Simulation summary

## tantalum nitride in P-6m2, hexagonal, unsupported (11-20) film with a thickness of 1.76 nm, made, 12 atomic layers thick, [0001] transport direction, T = 300 K
PBEsol on rescaled r2SCAN geometries results
remark: not checked against measurements
Sharvin conductance per unit width with E<sub>F</sub> shifted by -0.2 eV: 7.28 G₀/nm
Sharvin conductance per unit width with E<sub>F</sub> shifted by -0.1 eV: 6.93 G₀/nm
Sharvin conductance per unit width with E<sub>F</sub> shifted by +0.1 eV: 6.66 G₀/nm
Sharvin conductance per unit width with E<sub>F</sub> shifted by +0.2 eV: 6.96 G₀/nm

## TiSi2 in Fddd, free-standing 1.07 nm thick (001) film, with a the shortest axis and c the longest, 5 atomic layers, with 5.1 H atoms/nm² adsorbed in an ordered layer on the top face, 300 K, current along [1-10]
r²SCAN results
remark: not checked against measurements
Sharvin conductance per unit width with E<sub>F</sub> shifted by -0.2 eV: 5.56 G₀/nm
Sharvin conductance per unit width with E<sub>F</sub> shifted by -0.1 eV: 4.89 G₀/nm
Sharvin conductance per unit width with E<sub>F</sub> shifted by +0.1 eV: 4.87 G₀/nm
Sharvin conductance per unit width with E<sub>F</sub> shifted by +0.2 eV: 6.08 G₀/nm